Simulation summary

| Formula | Symmetry | Case | Functional | Remark | Substitution energy [eV] |
|---|---|---|---|---|---|
| Ni3Ti-type Pd$_3$Ti | - | substitutional Bi on the Ti site (site 2 of 2), 1-in-12 replacement | r2SCAN+SOC | doubtful: it includes the strain energy of another functional's geometry | 2.2 |
| AgInTe2 | I-42d | Re substituting for Ag, 1 in 10 | r2SCAN | - | 4.0 |
| BaS$_3$Te | Pnma, No. 62 | substitutional Cs on the Ba site, 1-in-8 replacement | r2SCAN | - | 3.5 |
| Cu$_2$MgS$_4$Si | Pmn2$_1$, No. 31 | substitutional Sr on the Mg site, 1-in-4 replacement | SevenNet-0 (machine-learned potential) | - | -1.1 |
| hexagonal zinc monoselenide | - | substitutional B on the Zn site, 1-in-18 replacement | LDA | doubtful: it includes the strain energy of another functional's geometry | 3.3 |
| Cd2ZnSSe2 | Cmc21 | Ga substituting for Zn, 1 in 6 | r2SCAN | - | 1.4 |
| Pd | Fm-3m | Li substituting for Pd, 1 in 27 | HSE06 | doubtful: it includes the strain energy of another functional's geometry | -1.5 |
| Mg$_2$Pt$_3$Ta | P4/mmm, No. 123 | substitutional Zn on the Mg site, 1-in-8 replacement | r2SCAN | - | 0.4 |
| AlB2-type magnesium diboride | P6/mmm, No. 191 | substitutional Sn on the Mg site, 1-in-24 replacement | r2SCAN+rVV10 | - | 2.4 |
| FeHfInRh | F$\bar{4}$3m, No. 216 | substitutional Pb on the In site, 1-in-8 replacement | SevenNet-l3i5 (machine-learned potential) | - | 1.0 |
| ScTi3 | P63/mmc | Lu substituting for Sc, 1 in 6 | HSE06 | - | 0.4 |
| AlCa$_2$Zn$_7$ | P$\bar{4}$m2, No. 115 | substitutional Sc on the Ca site, 1-in-8 replacement | rev-vdW-DF2 | doubtful: it includes the strain energy of another functional's geometry | 0.3 |
| As$_3$Y$_5$ | P6$_3$/mcm, No. 193 | substitutional Sc on the Y site (15-fold site), 1-in-20 replacement | HSE06 | - | 0.4 |
| AgPS$_4$Zn | I$\bar{4}$, No. 82 | substitutional Ge on the P site, 1-in-5 replacement | HSE06 | doubtful: it includes the strain energy of another functional's geometry | 1.3 |
| C$_2$S$_2$YZr$_3$ | P3m1, No. 156 | substitutional N on the C site (next to 6 Zr), 1-in-8 replacement | r2SCAN | - | -1.3 |
| In4SSe2Te3 | Cm | Br substituting for Te (site 1 of 3), 1 in 9 | HSE06+D3(BJ) | - | -1.2 |
| ScTa2Al4 | I4/mmm | Hf substituting for Ta, 1 in 8 | LAK | doubtful: it includes the strain energy of another functional's geometry | 0.3 |
| Ge$_3$Sc$_5$ | P6$_3$/mcm, No. 193 | substitutional Na on the Sc site (15-fold site), 1-in-20 replacement | r2SCAN | - | 1.9 |
| AlGa$_4$InP$_6$ | Pmm2, No. 25 | substitutional B on the Ga site (site 2 of 4), 1-in-8 replacement | HSE06 | doubtful: it includes the strain energy of another functional's geometry | 1.4 |
| FeCo2AlC | P2/m | Mn substituting for Fe, 1 in 6 | MACE-MPA-0 (machine-learned potential) | - | 0.0 |
| 1T-hafnium(IV) sulfide | - | substitutional Rh on the Hf site, 1-in-9 replacement | r2SCAN+D3(BJ)-ATM | - | 5.1 |
| WO3 | P63/mcm | N substituting for O (next to 1 W), 1 in 18 | HSE06 | doubtful: it includes the strain energy of another functional's geometry | 5.0 |
| AuLa$_2$Pd$_3$Sb$_4$ | C222, No. 21 | substitutional Pb on the Sb site (site 2 of 3), 1-in-12 replacement | vdW-DF-cx | doubtful: it includes the strain energy of another functional's geometry | 0.5 |
| Ag$_2$CuSe$_4$Sn | I$\bar{4}$, No. 82 | substitutional Au on the Cu site, 1-in-4 replacement | PET-OMat-S (machine-learned potential) | - | 0.5 |